DFT results

r²SCAN gives RbXeF5 (Cmcm) a net spin moment of 0.00 Bohr magnetons per atom.
r2SCAN+U+rVV10 predicts that cesium manganese tribromide (Pm-3m) has a net spin moment of 0.00 Bohr magnetons per atom.
HSE06+D3 gives rutile-type manganese difluoride a net spin moment of 0.00 Bohr magnetons per atom.
r²SCAN gives RbCaPd4Tl2 (P2/m) a net spin moment of 0.00 Bohr magnetons per atom.
HSE06 gives BaInSiF (P4/nmm) a net spin moment of 0.00 Bohr magnetons per atom.
r²SCAN gives L12 ScPd3 (Pm-3m) a net spin moment of 0.00 Bohr magnetons per atom.
r2SCAN+rVV10 predicts that SrHg3 (P63/mmc) has a net spin moment of 0.00 Bohr magnetons per atom.
r²SCAN gives Nb6Fe16Al4Si3 (I4/mmm) a net spin moment of 0.00 Bohr magnetons per atom.